Simulation summary

PBE0-D3(BJ)//ωB97X-D3(BJ) predicts that the gas-phase adduct of Ru(CH2CHCHCH2)(CO)2 with Si2H6 preceding oxidative addition to form Ru(CH2CHCHCH2)(SiH3)2(CO)2 (singlet) (remark: not checked against measurements) has an enthalpy relative to the separated reactants at 298 K of -121.3 kJ mol⁻¹. PBE0-D3(BJ)//ωB97X-D3(BJ) predicts that an intermediate of the gas-phase reaction Zr(N(CH3)2)4 + cyclo[OSiH2OSiH2] → Zr(OSiH2OSiH2N(CH3)2)(N(CH3)2)3 (singlet, with both the old and the new bonds; second reactant: a molecular model of a siloxane ring of two Si; surface modeled: silica) (remark: not checked against measurements) has an enthalpy relative to the separated reactants at 298 K of -129.3 kJ mol⁻¹. ωB97M-V//ωB97X-D3(BJ) predicts that an intermediate of the gas-phase ligand exchange Ir(acac)(CO)2 + SiCl4 → IrCl(CO)2 + SiCl3OC(CH3)(CHC(CH3)(O)) (singlet, with both the old and the new bonds; acac: acetylacetonate) (remark: not checked against measurements) has an enthalpy relative to the separated reactants at 298 K of 38.7 kJ mol⁻¹. ωB97M-V//ωB97X-D3(BJ) gives the pre-reactive complex for the protonolysis reaction MoO2Cl2 + H2O2 → MoO2(OOH)Cl + HCl in the gas phase (singlet) (remark: not checked against measurements) an enthalpy relative to the separated reactants at 298 K of -36.0 kJ mol⁻¹. r2SCAN-D4//ωB97X-D3(BJ) gives the reactant complex of the gas-phase insertion Si(CH3)3(N(CH3)2) + SiCl2 → CH3N(CH3)Si(CH3)2SiCl2CH3 (singlet) (remark: not checked against measurements) an enthalpy relative to the separated reactants at 298 K of -99.7 kJ mol⁻¹. PBE0-D3(BJ)//ωB97X-D3(BJ) predicts that the reactant complex of the gas-phase abstraction Ru(cymene)(tmm) + OH → Ru(cyclo[C(CH(CH3)2)CHCHC(CH2)CHCH])(tmm) + H2O (doublet; cymene: p-cymene, tmm: trimethylenemethane) (remark: not checked against measurements) has an enthalpy relative to the separated reactants at 298 K of -140.1 kJ mol⁻¹. ωB97M-V//ωB97X-D3(BJ) gives the reactant complex of the gas-phase reaction Hf(CH3O)3Cp + cyclo[OSiH2OSiH2OSiH2] → Hf(OSiH2OSiH2OSiH2OCH3)(CH3O)2Cp (singlet; second reactant: a molecular model of a siloxane ring of three Si; surface modeled: silica) (remark: not checked against measurements) an enthalpy relative to the separated reactants at 298 K of -63.5 kJ mol⁻¹. r2SCAN-D4//ωB97X-D3(BJ) predicts that the post-reaction complex for the gas-phase silyl transfer SiH3N(CH3)2 + SiH2Cl2 → SiH3SiHCl2 + HN(CH3)2 (singlet) (remark: not checked against measurements) has an enthalpy relative to the separated reactants at 298 K of 16.3 kJ mol⁻¹.